Computed values

Task: estimate the ωB97M-V//PBE0-D3(BJ) result for the gas-phase reaction HfCp(NMe2)3 → HfCpH(NMe2)2 + MeN=CH2 (remark: not checked against measurements).
Answer: ΔH(298 K) of reaction 178.1 kJ mol⁻¹, Gibbs free energy change of the reaction at 298 K and 1 bar 127 kJ mol⁻¹, Gibbs free energy change of the reaction at 500 K and 1 bar 90 kJ mol⁻¹ and Gibbs free energy change of the reaction at 700 K and 1 bar 54 kJ mol⁻¹

Task: estimate the ωB97X-D3(BJ) result for gaseous LiBr⁻ (doublet, anion of: lithium bromide).
Answer: net Hirshfeld charge on the Li atom -0.38 e, net Hirshfeld charge on the Br atom -0.62 e, Hirshfeld spin population on the Li atom 0.98 and Hirshfeld spin population on the Br atom 0.02

Task: estimate the r2SCAN ΔSCF on r2SCAN+rVV10 geometries result for a C atom (in C4H12NSi; bonded to 3 H and Si; one of 2 alike) of the adsorbed product of the step N-H* + SiMe2(NMe2)2 → N-SiMe2(NMe2)* + HNMe2 on β-Si3N4 (0001) facet functionalized with NH2 at 6.0/nm² and NH at 6.0/nm² (surface concentration Γ = 0.67 nm⁻²) (remark: not checked against measurements; the product may have lower forms).
Answer: change in C 1s binding energy from that of C bonded to one Si and 3 H in bis(dimethylamino)dimethylsilane vapour -1.28 eV, C 1s core-electron binding-energy shift excluding final-state effects, relative to C coordinated by 3 H and Si in gas-phase SiMe₂(NMe₂)₂ -0.30 eV and final-state effect on the carbon 1s binding energy shift measured from C with 3 H and one Si as bonded neighbours in Me2Si(NMe2)2 vapour -0.98 eV

Task: estimate the r2SCAN+rVV10 result for the reaction P-O + HCl → P-Cl + H-O of one molecule with one P-O bond in Si32P4O74 supercell representing PSG with Si/P = 8 (at one 1.58 Å bond picked for a low transition state, with the attacked P bonded to 4 O, and the leaving O to 1 P and 1 Si at an angle of 137° to the bond, in the product) (remark: the glass is a bond-switching model).
Answer: Bader charge on the attacked P atom 3.58 e, partial charge (Bader) on the leaving O -1.47 e, partial charge (Bader) on the molecule's Cl -0.62 e and Bader charge of the transferred hydrogen 0.66 e

Task: estimate the optB88-vdW//r2SCAN+rVV10 result for the reaction [C4H7O]* + Ru(PhEt)(Et-chd) → [C4H7O]Ru(PhEt)* + Et-chd (Ru(PhEt)(Et-chd) = (1-ethyl-1,4-cyclohexadiene)(ethylbenzene)ruthenium) at a full inhibitor layer of butanal (bound by butanal → C4H7O* + ½ H2; 3.8 per nm²) on clean Ru(0001) surface (surface cell area 1.57 nm²) (remark: not checked against measurements).
Answer: overall reaction energy, separated reactants to separated products 1.05 eV

Q: What does r2SCAN+rVV10 give for the reaction La-O + NH3 → La-NH2 + H-O of one molecule with one La-O bond in amorphous LaAlO3 (at one 2.37 Å bond picked for a low product, with the attacked La bonded to 6 O, and the leaving O to 4 La at angles of 96°, 115° and 138° to the bond, in the product) (remark: a learned potential made the glass; other bonds change too; the attacked bond doesn't fully break)?
A: The separation between the La under attack and the departing O is 2.64 Å, the distance of the molecule's nitrogen atom from the attacked lanthanum atom is 2.91 Å, the distance between the attacking molecule's nitrogen and the transferring hydrogen is 4.40 Å and the separation between the departing oxygen and the hydrogen being transferred is 0.98 Å.

Task: estimate the transition-state theory on ωB97M-V//r2SCAN+rVV10 result for the reaction O-H* + Ru(EtCp)2 → O-Ru(EtCp)* + EtCpH (Ru(EtCp)2 = bis(ethylcyclopentadienyl)ruthenium) at a full inhibitor layer of ethanol (bound by EtOH + OH* → C2H5O* + H2O; 5.4 per nm²), less one molecule per cell, on amorphous Al2O3 with 7.2 OH per nm² (1.11 nm² cell, gas at 10 Pa) (remark: not checked against measurements; no saddle was found; one patch of a glass that a learned potential made; the products lie above the transition state; the slab has a lower form; with estimated vibrations).
Answer: log10 of the site-normalised net rate (s⁻¹) at 150 °C, parallel reactions not considered -22.6, log10 of the site-normalised net rate (s⁻¹) at 250 °C, parallel reactions not considered -18.7 and log10 of the site-normalised net rate (s⁻¹) at 350 °C, parallel reactions not considered -16.1

Task: estimate the RPBE on rescaled r2SCAN geometries result for a self-supporting film (orientation (110), thickness 0.94 nm) of Rh in No. 225 (number of atomic layers N = 7) (remark: not checked against measurements).
Answer: energy per atom relative to the bulk crystal at 0 K 0.402 eV/atom and (E − E_bulk)/A at 0 K (A the nominal surface area) 2.15 J/m2